According to a mean-field microkinetic model on optB88-vdW//rev-vdW-DF2 (worse than guessing on published processes), thermal ALD of Cu on the (111) surface of Cu with an Cu(P(CH3)3)(acac) pulse then a HCHO pulse (doses: 10 Pa for 2 s then 100 Pa for 10 s, with 5 s purges, acac: acetylacetonate) (remark: this model missed its lab check; the model has no sink for the precursor's carbon, so any that stays limits growth; unlimited, CVD-like growth from an endless supply of gas) has a net Cu atom uptake per ALD cycle at 100 °C of 58000 atoms/nm².